Simulation summary

At the DFT (r2SCAN) level, rhombohedral C1 N1 Ti2 (space group R-3m, rhombohedral) shows a superconducting temperature at other mu star (0.10) of 3.8 K and a superconducting temperature at other mu star (0.16) of 0.88 K.
At the DFT (r2SCAN) level, SrZrO3 (space group Pnma) (at 600 K) shows a lattice thermal conductivity (a) of 2.2 W/(m K), a lattice thermal conductivity (b) of 2.3 W/(m K) and a lattice thermal conductivity (c) of 2.2 W/(m K).
According to r2SCAN+rVV10, CuAu-ordered GaSb0.5As0.5 (space group P-4m2, tetragonal) has a highest mode slope of 4.6 cm-1/GPa, a highest mode Gruneisen parameter of 1.17, a least Gruneisen parameter of modes from 50 cm-1 of -1.5 and a bulk modulus of 64 GPa.
At the DFT (r2SCAN) level, tetragonal Cd1 F8 Li2 Zr1 (space group I-4, tetragonal) shows an isochoric specific heat at 298 K of 0.670 J/(g K).